{"formula": "B4SbP3", "sg": "P-43m", "xc": "PBEsol", "remark": "doubtful: it includes the strain energy of another functional's geometry", "mixing energy relative to BP and BSb in the F-43m structure [meV/atom]": 112.3}
{"formula": "B4Sb3P", "sg": "#215", "xc": "PET-MAD-S 1.6+D3(BJ) (machine-learned potential)", "mixing energy relative to BP and BSb in the F-43m structure [meV/atom]": 93.34}